DFT results

Calculations on Na4BaAs2 (R-3m) with DFT-r2SCAN yield a calculated band gap of 1.1 eV.
Calculations on Fe3PtO (Pm-3m) (spins parallel) with vdW-DF2 yield a calculated band gap of 0.0 eV.
Calculations on LuF3 (Pmmn) with DFT-HSE06 yield a calculated band gap of 8.7 eV.
With vdW-DF-cx, we obtain for MgGeS2 (P4/mmm) a calculated band gap of 0.0 eV.
With DD-r²SCANH, we obtain for C16H48Ge4Al2P2 (P-1) a calculated band gap of 6.8 eV.
Calculations on Fe5CoRh2 (I4/mmm) with HISS yield a calculated band gap of 0.0 eV.
With DFT-PBEsol, we obtain for Pd8Sn2Bi (C2/m) (+1.6% uniaxial strain along [100], other dimensions held) a calculated band gap of 0.0 eV.
With DSH+SOC, we obtain for NaAlSiSe4 (I-4) a calculated band gap of 4.4 eV.
Calculations on SnSc2Se2Te2 (Imm2) with DFT-HSE06 yield a calculated band gap of 0.6 eV.
With DFT-HSE06, we obtain for Au2CdGeS3Te (Cm) a calculated band gap of 0.6 eV.
Calculations on Si4CSn3 (R3m) (at 3 GPa) with DFT-r2SCAN yield a calculated band gap of 0.0 eV.
Calculations on Ta3Sb (Pm-3n) with LAK yield a calculated band gap of 0.0 eV. In experiments on it, the band gap is 0 eV (A15, a metal, no gap).
Calculations on YCuO3 (R-3c) (-0.8% biaxial strain in the (0001) plane) with HSE12s yield a calculated band gap of 0.0 eV.
With vdW-DF-C09, we obtain for NbSnAs (P4/nmm) a calculated band gap of 0.0 eV.
Calculations on TaSiAs (P3112) with DFT-HSE06 yield a calculated band gap of 0.0 eV.
Calculations on Ag2CdSiS3Te (Cm) (+2.4% biaxial strain in the (001) plane) with HSE03 yield a calculated band gap of 1.2 eV.
Calculations on ReSTe (F-43m) (-1.5% uniaxial strain along [110]) with DFT-HSE06 yield a calculated band gap of 0.4 eV.
Calculations on Al7P2As3Sb2 (Cm) with DFT-HSE06 yield a calculated band gap of 1.3 eV.
With rMS-RPBEl, we obtain for Ta4SnC2Se (P-6m2) a calculated band gap of 0.0 eV.
Calculations on inverse Heusler Ti2FeGa (-1.2% uniaxial strain along [111]) with vdW-DF-C09 yield a calculated band gap of 0.0 eV.
Calculations on BaLa2MnS5 (I4/mcm) (no spin) with DFT-HSE06 yield a calculated band gap of 0.0 eV.
Calculations on Pt2AgAuGa4 (Pm) with DFT-HSE06 yield a calculated band gap of 0.0 eV.
With DFT-r2SCAN, we obtain for ordered HfSn0.5Ge0.5O4 (I-4m2) (+0.75% shear strain between [110] and [001]) a calculated band gap of 3.8 eV.
Calculations on Ba2Pd3SiZn4 (C222) with HSE12s yield a calculated band gap of 0.0 eV.